Calculated properties

formula	space group	method	result
Ba6GeO2	C2/m	r2SCAN+rVV10	closest Ba–O contact distance 2.50 Å; closest Ba–Ge contact distance 3.28 Å
SrPt₂In₄ intermetallic	Pnma	r²SCAN	closest Pt–In contact distance 2.75 Å; closest Sr–In contact distance 3.27 Å
C5H2AgN5	Pna21	r2SCAN+rVV10	closest N–H contact distance 1.01 Å; closest C–N contact distance 1.16 Å; closest Ag–N contact distance 2.21 Å
C9H5O5Re	P-1	r2SCAN+rVV10	closest H–O contact distance 1.02 Å; closest H–C contact distance 1.08 Å; closest C–O contact distance 1.16 Å; shortest C–C distance 1.41 Å; closest Re–C contact distance 1.90 Å